Simulation summary

PBE0-D3(BJ)//ωB97X-D3(BJ) run on gas-phase ion-pair formation e⁻ + Si(NMe2)2(OH) → Si(NMe2)2⁺ + OH⁻ + e⁻ (remark: not checked against measurements) finished: thermochemical onset at 0 K = 9.24 eV
transition-state theory on r²SCAN+rVV10 run on a-Al2O3 (7.2 OH/nm²), MoO2Cl2 adsorbed on a full inhibitor layer of phenol (bound by phenol + OH* → C6H5O* + H2O; 3.6 per nm²), less one molecule per cell,, in-plane cell area 1.11 nm², pressure of the gas 10 Pa (remark: not checked against measurements; one patch of a glass that a learned potential made; the slab has a lower form; with estimated vibrations) finished: log10 θ_mol,eq (fractional, non-reactive) at 400 °C = -5.9
r²SCAN+rVV10 run on H-containing amorphous SiBCN (8 at.% H, simulated as Si28B24N54C8H10), one triplet O2 molecule, lowest-energy interstitial site of one cell, centre 2.66 Å from the nearest pristine host atom, shortest contact with the host O···H 2.27 Å, static configuration (remark: the glass is a bond-switching model; the search can miss sites where the gas takes an electron or reacts; another electronic state may be lower; a lower site may be missing) finished: overall charge on the molecule by Bader partitioning = -0.23 e, integrated spin density on the molecule divided by the free-molecule value = 0.88, separation of the bonded atoms in the molecule = 1.250 Å, maximum atomic displacement of the glass = 0.10 Å, strain energy E_strain of the host glass = 0.05 eV
r²SCAN ΔSCF on r²SCAN+rVV10 geometries run on β-Si3N4(0001) (6.0 NH2/nm², 6.0 NH/nm²), Si atom (in ClHSi; bonded to H and Cl, and to N of the surface) of the adsorbed product of the step N-SiH2Cl* + H → N-SiHCl* + H2 (earlier: SiH2Cl2 binds at N-H and loses Cl as HCl), surface concentration Γ = 0.67 nm⁻² (remark: not checked against measurements; the product may have lower forms) finished: initial-state component of the Si 2p3/2 chemical shift with respect to silicon bonded to 2 hydrogen and 2 chlorine atoms in gaseous SiH2Cl2 = -1.71 eV
r²SCAN+rVV10 on rescaled r²SCAN geometries run on CuAl2 (space group I4/mcm), C migration by the interstitial mechanism (remark: not checked against measurements) finished: migration energy Em along [001] excluding zero-point energy = 0.86 eV, migration energy Em along [001] including r2SCAN ZPE = 0.83 eV
RPBE//rev-vdW-DF2 run on Al(CH3)2Cl adsorbed on Rh(111) (remark: the same calculation in rev-vdW-DF2 missed its lab check; some starts fell apart, so it may be short-lived) finished: adsorption energy (negative values indicate binding) = -0.66 eV, energy of formation from Al(s), CH4(g), HCl(g) and H2(g) = -0.41 eV
r²SCAN ΔSCF on r²SCAN+rVV10 geometries run on pristine Cu(111), Sn atom (in ClSn; bonded to Cl, and to 3 Cu of the surface) of reacted SnCl4 (split into Cl2Sn (on Cu) and 2 × Cl (on Cu)), surface concentration Γ = 1.14 nm⁻² (remark: not checked against measurements; other products may be lower) finished: shift in Sn 3d5/2 core ionisation energy (binding energy plus adsorbate-free surface work function) relative to tin attached to 4 Cl in SnCl4 gas = -4.48 eV, initial-state Sn 3d5/2 CLS vs Sn bonded to 4 Cl in SnCl4(g), after adding Φ of the adsorbate-free surface = -1.29 eV, Sn 3d5/2 binding-energy shift due to final-state effects, relative to tin bonded to 4 chlorine atoms in gaseous SnCl4, after adding the work function of the surface without adsorbates = -3.19 eV
r²SCAN+rVV10 run on a shorted capacitor of polar (Pca21) Hf0.5Zr0.5O2 (001) between Mo(110) electrodes, 8 cation planes thick, ordered alloy, bcc Mo strained to fit the film, abrupt single-domain model, polarization counted from cubic fluorite, with 1/2 N added for each outermost cation at its top interface, polarized away from the top interface, at the interface that the polarization points toward (remark: not checked against measurements) finished: surface density of contacts between the film's O and the electrode's Mo = 11.4 per nm², shortest O(film)–Mo(electrode) distance = 2.12 Å, interatomic distance averaged over O(film)···Mo(electrode) contacts = 2.18 Å, surface density of contacts between the film's Hf and the electrode's Mo = 13.9 per nm², shortest Hf(film)–Mo(electrode) distance = 2.79 Å, interatomic distance averaged over Hf(film)···Mo(electrode) contacts = 3.27 Å